Computed values

RhCo (space group P-6m2), (10-10) plane strained biaxially by -2.4%
functional: DFT-PBEsol
frequency of the lowest Γ-point optical mode (negative values denote imaginary frequencies): 171.9 cm-1